Simulation summary

With r2SCAN+D3(BJ), we obtain for Pt2S2SeTe [P21/m] (at 2 GPa) a volume of 19.8 Å³ per atom. Calculations on silicon tetrachloride [I-43m] (on the lattice of SiBr4) with M06-2X yield an onset of strong absorption (10 per μm) of 11.35 eV, a reflectance at 589 nm of 2.841 %, a refractive index at 589 nm of 1.405, an extinction coefficient at 589 nm of 0.000, a refractive index at 193 nm of 1.474 and an extinction coefficient at 193 nm of 0.000.